crystal  case  method  remark  result
bare amorphous InGaZnO4 substrate  surface Ga atom (bonded to 3 O, and to N of the adsorbate; 1.8 Å below the adsorbate-free surface's top heavy atom) beside intact adsorbed SiMe3(NHSiMe3), coverage 0.86 per nm²  PBEsol ΔSCF on r2SCAN+rVV10 geometries  its lab check passed, but had no case like this; one small patch, and a learned potential made the glass; its calibration, in a metal, may not carry over; a bond of the surface opens  binding energy E_b of the gallium 2p3/2 level with respect to the vacuum level of the surface without adsorbates (calibrated to one measured line) 1122.84 eV
Al2O3 (amorphous, 7.2 surface F per nm²)  Ga atom (bonded to 3 C, and to O of the surface) of intact adsorbed GaMe3, coverage 0.90 per nm²  r2SCAN ΔSCF on r2SCAN+rVV10 geometries  its lab check passed, but had no case like this; one small patch, and a learned potential made the glass; the surface is metastable, as it has a lower form; its calibration, in a metal, may not carry over; at best metastable, as a reacted form is lower; a bond of the surface opens  binding energy E_b of the gallium 2p3/2 level with respect to the vacuum level of the surface without adsorbates (calibrated to one measured line) 1124.06 eV
SiO2(101) (α-cristobalite, single SiOH: 4.9 nm⁻²)  Ga atom (in Cl3GaHHfO2; bonded to 2 O, and to 2 O of the surface) of the adsorbed product of the step Ga-O-H* + HfCl4 → Ga-O-HfCl3* + HCl (earlier: GaMe3 binds at O-H and loses Me as CH4, then H2O replaces the grafted group's Me with OH, releasing CH4 (twice)), coverage 0.61 per nm²  HSE06 ΔSCF on r2SCAN+rVV10 geometries  its lab check passed, but had no case like this; its calibration, in a metal, may not carry over; the product may have lower forms  binding energy E_b of the gallium 2p3/2 level with respect to the vacuum level of the surface without adsorbates (calibrated to one measured line) 1124.11 eV
GaN(10-10), with one F on each top Ga and one H on each top N  surface Ga atom (bonded to 4 N; 2.5 Å below the surface's top heavy atom; one of 6 alike)  r2SCAN ΔSCF on r2SCAN+rVV10 geometries  its lab check passed, but had no case like this; its calibration, in a metal, may not carry over  Ga 2p3/2 binding energy (referenced to the vacuum level, calibrated to one measured line) 1123.97 eV
clean β-Ga2O3(010) surface  surface Ga atom (bonded to 3 O, and to O of the adsorbate; 0.1 Å below the adsorbate-free surface's top heavy atom; Ga-O 1.81 to 1.87 Å, Ga-adsorbate O 1.87 Å) beside reacted acetic acid (split into C2H3O2 (on Ga) and H (on O)), coverage 0.73 per nm²  r2SCAN ΔSCF on r2SCAN+rVV10 geometries  its lab check passed, but had no case like this; the surface is metastable, as it has a lower form; its calibration, in a metal, may not carry over; other products may be lower  binding energy E_b of the gallium 2p3/2 level with respect to the vacuum level of the surface without adsorbates (calibrated to one measured line) 1123.86 eV
Si(100)-(2×1), with one OH and one H on each dimer, and every OH on the same side of the row  Ga atom (bonded to 3 C, and to O of the surface) of intact adsorbed GaEt3, coverage 0.85 per nm²  r2SCAN ΔSCF on r2SCAN+rVV10 geometries  its lab check passed, but had no case like this; its calibration, in a metal, may not carry over  binding energy E_b of the gallium 2p3/2 level with respect to the vacuum level of the surface without adsorbates (calibrated to one measured line) 1120.65 eV
pristine rhodium (111) substrate  Ga atom (in C2H5Ga; bonded to C, and to 3 Rh of the surface) of reacted GaEt3 (split into C2H5Ga (on Rh) and 2 × C2H5 (on Rh)), coverage 1.01 per nm²  r2SCAN ΔSCF on r2SCAN+rVV10 geometries  its lab check passed, but had no case like this; its calibration, in a metal, may not carry over; other products may be lower  Ga 2p3/2 binding energy (referenced to the Fermi level, calibrated to one measured line) 1116.07 eV